Computed values

| Formula | System | Theory | Shortest adsorbate–surface Cl–Pt distance [Å] |
|---|---|---|---|
| Cl2 adsorbed on bare Pt(111) | coverage 0.94 per nm², reacted: split into 2 × Cl (on Pt), 1 Cl-Cl bond opened | vdW-DF2 | 2.51 |